First-principles data

r2SCAN+rVV10 run on α-cristobalite SiO2(101) with 4.9 single silanols per nm², etch step (*O)3Si(NH2) + HCl(g) → (*O)3SiCl + NH3(g) (HCl replacing NH2), 1.63 nm² cell (remark: this method missed its lab check on barriers; a higher saddle may lie on the way; the saddle covers only a later part of the step; the saddle covers only part of the step) finished: transition-state energy relative to the adsorbed products = 0.33 eV
HSE06-D3(BJ)//r2SCAN+rVV10 run on Si0.5Ge0.5(100)-(2×1), with one H on each dimer atom, etch step (*Si)Si(OH)3 + H2O(g) + H2O(g) → *SiH + H2O(g) + Si(OH)4(g) (H2O breaking the last Si-Si back bond, with a second H2O as the proton's relay; once the site has reacted with 2 H2O), at the Si that starts bonded to O at 1.63, O at 1.64, O at 1.65 and Si at 2.36 Å, whose 2.36 Å bond breaks, 1.22 nm² cell (remark: r2SCAN+rVV10 missed its lab check on barriers; may include the relief of strain in an etched pit; one random arrangement of the alloy) finished: transition-state energy relative to the adsorbed products = 1.82 eV
HSE06 run on an N vacancy near the interface of SiO2 on GaN(1-100), 0.5 Å into the GaN from interface 1, total charge +1, reaction: the N vacancy + H2 → 2 H on its cations (remark: one path at one site in one model; may include a change elsewhere in the stack; not checked against measurements) finished: activation energy of the reverse reaction = 1.56 eV
r²SCAN run on an O vacancy near the interface of SiO2 on Si(001) (model 2), 5.0 Å into the amorphous SiO2 from interface 1, total charge +1, reaction: Si-H-Si → Si-Si + H on a nearby anion (remark: one path at one site in one model; the products have a lower arrangement; not checked against measurements) finished: activation energy of the reverse reaction = 1.21 eV, energy of reaction (final minus initial state) = 1.23 eV
HSE06-D3(BJ)//r2SCAN+rVV10 run on OH-terminated α-Al2O3(0001) with a bridging-OH coverage of 15.3 per nm², reaction O-H* + ZrCl4 → O-ZrCl3* + HCl (first ligand exchange), A = 1.37 nm² per surface cell (remark: r2SCAN+rVV10 missed its lab check on barriers; other bonds change too) finished: barrier for the back reaction of the adsorbed products = 0.91 eV
HISS run on •Si≡C3 defect near the SiO2/4H-SiC(1-100) interface, 0.3 Å into the 4H-SiC from interface 2, total charge 0, reaction: Si• + H2 → Si-H + H (remark: one path at one site in one model; the end is hardly a minimum; the same calculation in HSE06 missed its lab check) finished: activation energy of the reverse reaction = 0.04 eV, energy of reaction (final minus initial state) = 0.66 eV
r2SCAN+rVV10 run on threefold-coordinated Si atom with one dangling bond and three Si neighbours, near the interface between Si2N2O and Si(001), 1.0 Å into the Si from interface 2, total charge 0, reaction: Si• + H2 → Si-H + H (remark: one path at one site in one model; the released atom ends up bonded, not free; an end point may not be fully relaxed; the path dips below its end; the same calculation in HSE06 missed its lab check) finished: activation energy of the reverse reaction = 0.85 eV, energy of reaction (final minus initial state) = -0.06 eV
r²SCAN run on regular O site near the interface between amorphous InGaZnO4 and amorphous SiO2 on top of it, 2.2 Å into the amorphous InGaZnO4 from interface 2, total charge +1, reaction: O-H → H on another O, sought towards the channel's middle (remark: one path at one site in one model; the products have a lower arrangement; not checked against measurements) finished: activation energy of the reverse reaction = 0.45 eV, energy of reaction (final minus initial state) = 0.20 eV
rev-vdW-DF2//r2SCAN+rVV10 run on clean Si(001)-2×1, strained by −1.5% in its plane, reaction In (second layer) + Si (top layer) → In (top layer) + Si (second layer) (direct exchange between the top two layers; the two bonded atoms swap places directly, with no adatom or vacancy to help), 2.29 nm² cell (remark: not checked against measurements; its electronic state is in doubt; the surface rearranged as it relaxed) finished: reverse reaction barrier = 1.40 eV
r2SCAN+rVV10 run on (111) surface of silicon with one Br atop every top-layer Si atom, etch step (*Si)3SiBr + Br(g) → (*Si)2SiBr2 + *Si• (Br• breaking the Si-Si back bond), surface area of 1.15 nm² per cell (remark: this method missed its lab check on barriers; a higher saddle may lie on the way; a ligand bridges two atoms, which the equation doesn't show; a lower path may exist; its electronic state is in doubt; other bonds change too; semilocal DFT tends to lower or remove radicals' barriers; the product isn't quite the equation's; the saddle covers only part of the step) finished: E_a,rev = 0.19 eV
HISS run on vacant N site near the boundary between Al2O3 and Al0.25Ga0.75N(0001), 6.1 Å into the Al0.25Ga0.75N from interface 2, the N face, (000-1), of Al0.25Ga0.75N against Al2O3, total charge +2, reaction: H in the N vacancy → the vacancy + H on a nearby anion (remark: one path at one site in one model; the products have a lower arrangement; not checked against measurements) finished: activation energy of the reverse reaction = 0.94 eV, energy of reaction (final minus initial state) = 1.61 eV
r²SCAN run on near-interface Si dangling-bond defect (two Ge neighbors, one O neighbor) in HfO2/SiO2/strained Si0.75Ge0.25(001) (lattice-matched in plane to Si), 0.4 Å into the Si0.75Ge0.25 from interface 4, the lower (001) face of Si0.75Ge0.25 against SiO2, total charge 0, reaction: Si-H + H2O → Si-OH + H2 (remark: one path at one site in one model; the products have a lower arrangement; not checked against measurements) finished: activation energy of the reverse reaction = 1.44 eV, energy of reaction (final minus initial state) = 0.98 eV
ωB97M-V//r2SCAN+rVV10 run on GaN(0001), with OH on three in four of the top Ga atoms and H2O on the rest, etch step *Ga + *OH + HCl(g) → *Ga-Cl + H2O(g) (HCl turning OH into H2O), 1.05 nm² cell (remark: not checked against measurements; a higher saddle may lie on the way; other bonds change too; the polar slab has an unscreened field; the saddle covers only a later part of the step; the saddle covers only part of the step; the saddle may be that of another motion; the surface is metastable, as it has a lower form) finished: E_TS − E_products(ads) = 0.20 eV
r²SCAN run on threefold-coordinated Si atom with one dangling bond and three Si neighbours, near the interface between HfO2 and Si(001), 0.6 Å into the Si from interface 1, the upper (001) face of Si against HfO2, total charge 0, reaction: among the atoms of Si• + HF, a step that breaks Si-Si, Hf-F and O-H and forms Si-F, Si-H and O-Hf (remark: one path at one site in one model; a more direct path may be much lower; an end point may not be fully relaxed; more than one step, with one saddle converged; the path dips below its end; not checked against measurements) finished: activation energy of the reverse reaction = 1.50 eV
r²SCAN run on V_O near the a-Al2O3/a-InGaZn4O7 interface, 1.3 Å into the amorphous Al2O3 from interface 2, total charge +1, reaction: H in the O vacancy → the vacancy + H on a nearby anion (remark: one path at one site in one model; the products have a lower arrangement; not checked against measurements) finished: activation energy of the reverse reaction = 0.18 eV, energy of reaction (final minus initial state) = 1.62 eV
RPBE//r2SCAN+rVV10 run on bare a-HfO2, etch step *HfF3 + HF(g) → *HfF3-F + H (on 1 O) (HF splitting its H-F bond; once the site has reacted with 3 HF), surface area of 1.19 nm² per cell (remark: not checked against measurements; a higher saddle may lie on the way; a lower path may exist; one patch of a glass that a learned potential made; other bonds change too; the product isn't quite the equation's) finished: E_a,rev = 0.45 eV
r²SCAN run on V_O near the a-HfO2/a-In3GaZn2O8 interface, 0.5 Å into the amorphous In3GaZn2O8 from interface 1, total charge +2, reaction: H in the O vacancy + H on a nearby anion → the vacancy + H2 (remark: one path at one site in one model; not checked against measurements) finished: activation energy of the reverse reaction = 0.12 eV
r2SCAN+rVV10 run on NH2/NH-terminated β-Si3N4(0001) (6.0 and 6.0 nm⁻², respectively), etch step (*N)2(*NH)SiF + CH2F2(g) → (*N)2SiF2 + *NH(CH2F) (CH2F2 breaking the Si-N back bond (to *NH)), surface area of 1.50 nm² per cell (remark: this method missed its lab check on barriers; other bonds change too) finished: E_a,rev = 1.85 eV
r²SCAN run on Ge dangling bond with two Ge and one O back bonds near the Ge(001)/HfO2 interface, 0.4 Å into the Ge from interface 2, the lower (001) face of Ge against HfO2, total charge +1, reaction: Ge-H + H on an anion → bare Ge + H2 (remark: one path at one site in one model; the end is hardly a minimum; the end differs between HSE06 and r2SCAN; not checked against measurements) finished: activation energy of the reverse reaction = 0.01 eV, energy of reaction (final minus initial state) = 3.02 eV
HISS run on regular In–O linkage near the interface of an amorphous Al2O3 film on a bixbyite In2O3(001) surface, 0.6 Å into the bixbyite In2O3 from interface 2, total charge 0, reaction: In-O + H2O → In-OH + H-O (remark: one path at one site in one model; not checked against measurements) finished: activation energy of the reverse reaction = 0.31 eV
HISS run on Si dangling bond backed by three Si atoms near the interface of SiO2 on Si0.75Ge0.25(001) under strain to Si, 0.8 Å into the Si0.75Ge0.25 from interface 2, total charge +1, reaction: Si-H + H in a bond of the channel → bare Si + H2 (remark: one path at one site in one model; the H2 is bound to the site; the same calculation in HSE06 missed its lab check) finished: activation energy of the reverse reaction = 0.44 eV
HSE06 run on V_O near the a-HfO2/a-InGaZn4O7 interface, 6.7 Å into the amorphous InGaZn4O7 from interface 1, total charge +2, reaction: H in the O vacancy + H on a nearby anion → the vacancy + H2 (remark: one path at one site in one model; not checked against measurements) finished: activation energy of the reverse reaction = 0.40 eV
RPBE//r2SCAN+rVV10 run on H/Ge(110) surface, H-covered everywhere but the reaction site, reaction SiH2Cl* + H* → SiH2* + HCl(g) (elimination from an adsorbed fragment; the group's Cl leaves with the other site's H) at two bonded surface atoms (Ge-SiH2Cl and Ge-H), A = 1.36 nm² per surface cell (remark: not checked against measurements; other bonds change too) finished: barrier for the back reaction of the adsorbed products = 0.21 eV, overall energy barrier including desorption (largest rise from any state to a later one) = 1.95 eV
r2SCAN+rVV10 run on α-AlF3 (01-12) surface with one additional AlF3 unit on it, ligand transfer F* + AlCl(CH3)2 → CH3* + AlFCl(CH3), which hands CH3 to the added Al atom (originally bonded to 5 F; already with 2 CH3 in place of as many F), surface area of 1.92 nm² per cell (remark: this method missed its lab check on barriers; a higher saddle may lie on the way; other bonds change too) finished: E_TS − E_products(ads) = 1.20 eV, overall barrier including desorption (largest rise from any state to a later one) = 2.46 eV